DFT results

Formula, Space group, Case, Functional, Remark, Result, measured
HfSiN2O, Cm, -, MACE-MPA-0 (machine-learned potential), -, volume per atom 14 Å3/atom, -
PAsO4, Pnma, "Ge substituting for P, 1 in 8", r²SCAN+D3(BJ), -, cell parameter a 8.393 Å; lattice constant b 5.091 Å; c 7.163 Å; average nearest-neighbor distance at the 4-coordinate dopant site 1.746 Å; ΔV_atom/V_atom 1.988 %, -
TiVSi2, Cmmm, "(010) surface plane, 4.2 Å film", LDA, doubtful: it includes the strain energy of another functional's geometry, surface energy 1.5 J/m^2, -
Sr3CaPb12, Im-3m, -, PET-OMAD-S (machine-learned potential), -, formation enthalpy -0.4 eV per atom, -
In3Ni2, P-3m1, "(0001) surface plane, 16.1 Å film", PBE, -, work function Φ 4.2 eV, -
AgCo, R-3m, "(11-20) surface plane, 8.1 Å film", WC, doubtful: it includes the strain energy of another functional's geometry, surface energy 1.5 J/m^2, -
CuMgClBr3, Cm, "atomically thin sheet, 1 layer", LDA, -, DOS near EF (about ±0.2 eV) 0.781 states/eV per atom; largest local spin magnetic moment μ_spin 0.000 μB, -
ScZnInO4, Imma, "Mn substituting for Sc, 1 in 4", PBE0, doubtful, calculated largest spacing between adjacent energy levels near the Fermi level 2.849 eV, -
ordered InP0.6Sb0.4, Imm2, "(100) surface plane, 8.6 Å film", PBEsol+D3(BJ), -, E_vac − E_VBM 4.9 eV, -
ordered InTe0.5Se0.5, -, atomically thin sheet, LDA, doubtful, electron affinity 4.7 eV, -
Pt7NiGeSi7, Pm, -, PET-OMat-S (machine-learned potential), -, formation enthalpy -0.6 eV per atom, -
InSn, C2/m, "(010) surface, 8.2 Å film", PBEsol, "doubtful: the k-mesh, or the interpolation on it, may be too coarse", DOS near EF (about ±0.2 eV) 0.584 states/eV per atom, -
B1 aluminum nitride, -, "(001) surface plane, 8.1 Å film", LDA, -, E_vac − E_VBM 5.0 eV, "AlN (P63mc): ionisation energy 9.5 eV (air-exposed epitaxial film, unchanged after sputter and anneal, synchrotron ARUPS)"
SnGe, F-43m, "(110) surface, 8.6 Å film, hydrogen-capped", LDA, -, calculated VBM–CBM gap 0.6 eV, -
zirconium nitride, P6_3/mmc, "(10-10) surface plane, 8.3 Å film", PBE, -, DOS near EF (about ±0.2 eV) 0.386 states/eV per atom, -
MoTaC2, P-6m2, -, MACE-MPA-0 (machine-learned potential), -, volume per atom 11 Å3/atom, -
ZrNa4CO6, C2, "(100) surface plane, 9.3 Å film", PBE, -, average nearest-neighbor distance 1.825 Å; slab thickness between the outermost nuclei 7.697 Å; shortest interatomic distance d_min 1.291 Å, -
Ti2ZrN3, Immm, "(001) surface plane, 9.2 Å film", r2SCAN, -, surface energy 3.0 J/m^2, -
ordered Hf0.5Zr0.5O2, Cmmm, "(010) surface plane, 10.4 Å film", PBEsol, -, surface energy 1.3 J/m^2, -
Cd2Pt, Fm-3m, -, PBEsol, -, volume per atom 21 Å3/atom, -
ZnSnAsSb, R3m, "(11-20) surface, 6.4 Å film", rev-vdW-DF2, -, calculated VBM–CBM gap 0.0 eV, -
ScAlO3, R3m, "(11-20) surface, 6.4 Å film", PBEsol, -, average nearest-neighbor distance 1.867 Å; slab thickness between the outermost nuclei 5.018 Å; shortest interatomic distance d_min 1.776 Å, -
vanadium aluminum carbide MAX phase, -, "(10-10) surface plane, 5.0 Å film", PBEsol, doubtful, DOS near EF (about ±0.2 eV) 0.633 states/eV per atom, -
Rb2N2O3Se3, Pm, -, SevenNet-l3i5 (machine-learned potential), -, maximum phonon frequency at Γ (simulation cell) 1474 cm⁻¹, -